[r²SCAN on HSE06 geometries] sapphire (Al2O3), aluminum-site silicon adjacent to aluminum-site zirconium (SiAl–ZrAl), charge -1, spin 1/2, about C1 symmetry, nucleus: Al with 6 O at 1.71 to 2.15 Å, 3.38 Å from the atom with the most spin (remark: this charge is never the stable one; the isotropic part lacks core polarization): isotropic component of the aluminum-27 hyperfine interaction = 19.1 MHz, axial part b of the aluminum-27 hyperfine interaction (A∥ = A_iso + 2b) = 1.06 MHz
[r²SCAN on HSE06 geometries] 2H-AlN, aluminum-site hafnium adjacent to aluminum-site zinc (HfAl–ZnAl), charge +1, spin 1/2, about Cs symmetry, nucleus: Al with 4 N at 1.87 to 1.90 Å, 1.9 Å from the atom with the most spin (remark: the isotropic part lacks core polarization): isotropic component of the aluminum-27 hyperfine interaction = -22.2 MHz, axial part b of the aluminum-27 hyperfine interaction (A∥ = A_iso + 2b) = 0.80 MHz